Calculated properties

Formula & Symmetry & Theory & Remark & Highest phonon wavenumber at q = 0 (without LO–TO splitting) [cm-1] \\
\hline
Dy3ReO7 & C2221 & r2SCAN & without LO-TO splitting & 810 \\
Ag$_{2}$MnCr$_{2}$S$_{6}$ & C2/m & r2SCAN & without LO-TO splitting & 398 \\
SnSb4O12 & I4/mmm & r2SCAN & without LO-TO splitting & 838 \\
CuMgPu$_{2}$O$_{8}$ & Cmmm & r2SCAN & has imaginary modes; without LO-TO splitting & 698 \\
CaSn$_{5}$Te$_{6}$ & C2/m & r²SCAN+rVV10 & without LO-TO splitting & 172 \\
In$_{6}$TeO$_{12}$ & R$\bar{3}$ & r2SCAN & without LO-TO splitting & 725 \\
GeO (germanium monoxide) & Pmn2$_{1}$ & r²SCAN+rVV10 & without LO-TO splitting & 617 \\
Cr23C6-type Mo$_{2}$Co$_{21}$B$_{6}$ & - & r2SCAN & without LO-TO splitting & 590 \\